First-principles data

[HSE06+D3] YFBr2 in Immm, isolated sheet, 1 layer: conduction band minimum below the vacuum level = 3.2 eV
[HSE] Y2Rh2Zn in C2/c, (100)-oriented surface, 14.3 Å film: theoretical band gap E_g = 0.0 eV
[HSE] Sc3As2S in C2/m: electronic density of states near the Fermi level (within about 0.4 eV) = 0.253 states/eV per atom
[HSE03] Ca2CdSb2 in Pnma, (010) surface, 9.2 Å film (remark: doubtful: it includes the strain energy of another functional's geometry): specific surface energy = 0.8 J/m^2
[r²SCAN] kappa-Zr9Mo4O3, Ta replacing Zr (14-fold site), 1 in 18: cell parameter a = 8.620 angstrom, c-axis length = 8.473 angstrom, mean dopant-site bond length (CN = 2) = 2.171 angstrom, per-atom volume change ΔV/V_0 = -0.863 %
[GGA-PBEsol] InGaAl2NP3 in Cm: volume = 19 Å³ per atom
[LDA (VWN)] Heusler ZrNi2Ga in Fm-3m: theoretical band gap E_g = 0.0 eV; vs measured: band gap = 0 eV (L2_1 Heusler, a metal, no gap)
[TM] Fe2Ru3Co4Ni in Pm (remark: doubtful: it includes the strain energy of another functional's geometry): formation enthalpy = 0.2 eV atom⁻¹
[SevenNet-l3i5 (machine-learned potential)] Sc6WSb2 in P31m, neutral Sb antisite on the Sc site (12-fold site), 27-atom cell, from the pure elements: formation energy = 0.7 eV
[PET-OMat-S (machine-learned potential)] Ca3Ag3AsSb2 in P-62m: elastic constant C44 = 30.36 GPa, Poisson's ratio (Voigt–Reuss–Hill average) = 0.271, longitudinal sound speed in the polycrystalline material = 3.829 km/s, polycrystalline shear wave velocity = 2.147 km/s, Debye temperature from elastic constants = 245.5 K
[GGA-PBEsol] TiNbRu2 in P4/mmm, Ta substituting for Nb, 1 in 8 (remark: doubtful: the cells may differ in a second way, such as a distortion that only some of them made, so their differences needn't come from the stated change): electronic density of states near the Fermi level (within about 0.4 eV) = 0.765 states/eV per atom
[HSE] NaAgN2O4 in Fdd2, (010)-oriented surface, 8.3 Å film: theoretical band gap E_g = 4.2 eV
[r²SCAN] V7Ru in I4/mmm, (100) surface, 10.5 Å film: average distance from each atom to its closest neighbor = 2.499 angstrom, distance between the top and bottom atomic planes of the slab = 8.404 angstrom, shortest interatomic distance = 2.444 angstrom
[HSE] KNa2P in Pmmn, (010)-oriented surface, 16.0 Å film: theoretical band gap E_g = 0.9 eV
[HSE06+D3] La2PbI2 in R-3m, sheet, 2 layers: average distance from each atom to its closest neighbor = 3.264 angstrom, vertical distance between the top and bottom atoms = 18.43 angstrom, avg. interlayer spacing = 10.93 angstrom
[PBEsol0] Ti2Sn3S6Se4 in P3m1, neutral S vacancy (site 2 of 6), 45-atom cell (remark: doubtful): net spin magnetization integrated over the cell = 2 μB
[GGA-PBEsol] Mn2FeGa in Fm-3m: theoretical band gap E_g = 0.0 eV
[HISS] SrS2O6, Cl replacing S in a sheet, 25% Cl (remark: doubtful): ionisation energy = 8.2 eV
[HSE] Zr2NiAsP in P63/mmc, (11-20) surface, 5.7 Å film: electronic density of states near the Fermi level (within about 0.2 eV) = 0.420 states/eV per atom
[HSE12] Cu2HfS2Se in C2/m, (100)-oriented surface, 9.2 Å film: theoretical band gap E_g = 2.3 eV
[r²SCAN] HNiOF in R3m: highest spin magnetic moment among all atomic sites = 1.701 μB
[r²SCAN] Ca2H3Br in P-3m1, (10-10) surface, 10.0 Å film: conduction band minimum below the vacuum level = 1.0 eV
[HLE16] NaPdO6I in P312, (11-20)-oriented surface, 10.3 Å film: conduction band minimum below the vacuum level = 8.3 eV
[GGA-PBEsol] Zr6IrTeSe in P-62c: electronic density of states near the Fermi level (within about 0.4 eV) = 0.697 states/eV per atom, energy of mixing ΔE_mix (reference states: Zr6IrTe2 and Zr6IrSe2, both in space group P-62m) = 13.68 meV per atom
[HISS] La2AgAu3Sn4 in P-4m2, neutral Sn vacancy (site 1 of 3), 30-atom cell: electronic density of states near the Fermi level (within about 0.4 eV) = 0.293 states/eV per atom
[r²SCAN] Y6C2NTe3 in C2/m: electronic density of states near the Fermi level (within about 0.4 eV) = 0.242 states/eV per atom
[r²SCAN] Hf5In2 in C2/m: electronic density of states near the Fermi level (within about 0.2 eV) = 0.871 states/eV per atom, VRH shear modulus G = 35.44 GPa, VRH-averaged elastic modulus E = 95.61 GPa, Poisson's ratio (Voigt–Reuss–Hill average) = 0.349, longitudinal sound speed in the polycrystalline material = 3.553 km/s, polycrystalline shear wave velocity = 1.712 km/s
[r²SCAN] ordered Sn0.25Ge0.3125Si0.4375 in Cm: electronic density of states near the Fermi level (within about 0.4 eV) = 0.049 states/eV per atom
[r²SCAN] LiTl2TiCl6 in P-3m1, (10-10) surface, 5.9 Å film: conduction band minimum below the vacuum level = 3.9 eV
[LDA] ordered Zr0.5Ti0.5Pd in P4/mmm, (110)-oriented surface, 13.0 Å film (remark: doubtful: it includes the strain energy of another functional's geometry): specific surface energy = 1.8 J/m^2
[MS-PBEl] Zr6MnIn2 in P-62m, neutral Zr interstitial, 27-atom cell: electronic density of states near the Fermi level (within about 0.4 eV) = 0.994 states/eV per atom
[GGA-PBEsol] RaSrBr4 in R-3m, neutral Br vacancy (10-fold site), 24-atom cell, from the pure elements: formation energy = 4.0 eV